At the PBEsol on HSE06 geometries level, a Si dangling bond (backed by three O) with Sb in place of the Si (charge 0; 4.8 Å into the amorphous SiO2 from the interface at the Si face (0001) of 4H-SiC; nearest its centre are Sb at 0.0 Å, O at 1.9 Å and O at 1.9 Å) in a stack of 4H-SiC slab with SiO2-covered polar surfaces (remark: atoms' shifts narrowly missed their lab check; one small model of the interface) shows an initial-state O 1s BE shift due to the defect for the atom with the lower of 2 distinct values 1.9 Å from its center of -0.30 eV, a defect-induced initial-state O 1s binding-energy shift for one atom 1.9 Å from the defect center (higher-valued of 2 site types at that distance) of -0.20 eV, an initial-state O 1s binding energy shift due to the defect, for a single atom 2.0 Å from the defect centre of -0.36 eV, an initial-state O 1s binding energy shift due to the defect, for a single atom 2.7 Å from the defect centre of 0.15 eV, an initial-state O 1s binding energy shift due to the defect, for a single atom 2.9 Å from the defect centre of 0.25 eV and an initial-state Si 2p binding energy shift due to the defect, for a single atom 3.0 Å from the defect centre of -0.17 eV.

According to PBEsol on HSE06+D3(BJ) geometries, an O vacancy (charge +2; 4.2 Å into the amorphous HfO2 from the interface; nearest its centre are O at 1.1 Å, O at 1.9 Å and Hf at 2.0 Å) in a stack of 1L WSe2 covered by amorphous HfO2 (remark: atoms' shifts narrowly missed their lab check; one small model of the interface; atoms move off their sites) has an initial-state O 1s BE shift due to the defect for the atom with the lower of 2 distinct values 3.3 Å from its center of 0.07 eV, a defect-induced initial-state O 1s binding-energy shift for one atom 3.3 Å from the defect center (higher-valued of 2 site types at that distance) of 0.57 eV, an initial-state O 1s binding energy shift due to the defect, for a single atom 3.4 Å from the defect centre of 0.36 eV, an initial-state O 1s binding energy shift due to the defect, for a single atom 3.6 Å from the defect centre of 0.74 eV and an initial-state Hf 4f binding energy shift due to the defect, for a single atom 3.7 Å from the defect centre of 0.18 eV.

According to PBEsol on HSE06 geometries, N on O's site with added H (charge 0; 6.8 Å into the amorphous InGaZn4O7 from the interface; nearest its centre are H at 0.5 Å, N at 0.5 Å and Ga at 2.0 Å) in a stack of amorphous HfO2 on amorphous InGaZn4O7 (remark: atoms' shifts narrowly missed their lab check; one small model of the interface) has an initial-state O 1s binding energy shift due to the defect, for a single atom 3.3 Å from the defect centre of 0.03 eV, a mean initial-state O 1s core-level shift (CLS) in binding energy due to the defect for 3 atoms at 3.4 Å from its centre of 0.09 eV and an initial-state Ga 2p binding energy shift due to the defect, for a single atom 3.6 Å from the defect centre of 0.07 eV.

At the PBEsol on HSE06 geometries level, a Si dangling bond (backed by three Si) (charge 0; spin moment 1 μB; 0.6 Å into the Si from the Si/SiO2 interface at the channel's upper face; nearest its centre are Si at 0.0 Å, Si at 2.3 Å and Si at 2.4 Å) in a stack of Hf0.5Zr0.5O2/SiO2/(001) Si heterostructure (remark: atoms' shifts narrowly missed their lab check; one small model of the interface) shows an initial-state O 1s binding energy shift due to the defect, for a single atom 4.4 Å from the defect centre of 0.00 eV.